Calculated properties

ωB97M(2)//PBE0-D3(BJ) run on the gas-phase reaction Ta(NEtMe)5 → TaH(NEtMe)4 + MeN=CHMe (remark: not checked against measurements) finished: reaction enthalpy at 298 K = 142.7 kJ/mol
r2SCAN-D4//ωB97X-D3(BJ) run on the gas-phase reaction H2O + SiF(OSiH3)3 → HF + Si(OH)(OSiH3)3, second reactant: a molecular model of a fluoride; surface modeled: silica (remark: not checked against measurements) finished: reaction enthalpy at 298 K = 40.6 kJ/mol
ωB97M-V//PBE0-D3(BJ) run on gas-phase reaction AlH2(CH3O) → AlH(CH3O) + H (remark: not checked against measurements) finished: reaction enthalpy at 298 K = 359.8 kJ/mol
PBE0-D3(BJ) run on gas-phase reaction MgEt2 → MgHEt + C2H4 (remark: not checked against measurements) finished: reaction enthalpy at 298 K = 108.6 kJ/mol, reaction entropy at 298 K and 1 bar = 139 J/(mol K)
RPBE//PBE0-D3(BJ) run on the gas-phase reaction C2H6 → C2H4 + H2 (remark: not checked against measurements) finished: reaction enthalpy at 298 K = 126.4 kJ/mol
ωB97M-V//ωB97X-D3(BJ) run on insertion channel of the gas-phase SiH2 + CoCl2 reaction leading to Co(SiH2Cl)Cl (remark: this method missed its lab check on transition metals' reaction enthalpies; the bond is only partly broken in the product) finished: reaction enthalpy at 298 K = -169.2 kJ/mol, Gibbs energy of reaction at 100 °C and 1 bar = -120.1 kJ/mol, Gibbs energy of reaction at 200 °C and 1 bar = -106.8 kJ/mol, Gibbs energy of reaction at 300 °C and 1 bar = -93.7 kJ/mol, Gibbs energy of reaction at 400 °C and 1 bar = -80.6 kJ/mol
ωB97M(2)//PBE0-D3(BJ) run on gas-phase reaction (CH3)3CNH2 → CH3C(CH2)CH3 + NH3 (remark: not checked against measurements) finished: reaction enthalpy at 298 K = 63.2 kJ/mol
ωB97M(2)//PBE0-D3(BJ) run on the gas-phase reaction Al(C2H5)2Br → Al(C2H5)Br + C2H5 (remark: not checked against measurements) finished: reaction enthalpy at 298 K = 324.7 kJ/mol
PW6B95-D3(BJ)//ωB97X-D3(BJ) run on the gas-phase silylation Al(CH3)2Cl + SiH2Cl2 → Al(SiHCl2)(CH3)2 + HCl (remark: not checked against measurements) finished: reaction enthalpy at 298 K = 164.0 kJ/mol
optB88-vdW//PBE0-D3(BJ) run on gas-phase reaction SiI(CH3)3 → Si(CH2)(CH3)2 + HI (remark: not checked against measurements) finished: reaction enthalpy at 298 K = 292.0 kJ/mol
ωB97M-V//ωB97X-D3(BJ) run on gas-phase silylation Ru(CH3)Cp(CO)2 + SiH4 → Ru(SiH3)(CH3)(CO)2 + CpH (remark: not checked against measurements) finished: reaction enthalpy at 298 K = 184.0 kJ/mol, Gibbs energy of reaction at 100 °C and 1 bar = 160.7 kJ/mol, Gibbs energy of reaction at 200 °C and 1 bar = 154.4 kJ/mol, Gibbs energy of reaction at 300 °C and 1 bar = 148.0 kJ/mol, Gibbs energy of reaction at 400 °C and 1 bar = 141.6 kJ/mol
PW6B95-D3(BJ)//ωB97X-D3(BJ) run on gas-phase ligand-exchange reaction TaF5 + AlCl3 → TaClF4 + AlCl2F (remark: not checked against measurements) finished: reaction enthalpy at 298 K = 4.5 kJ/mol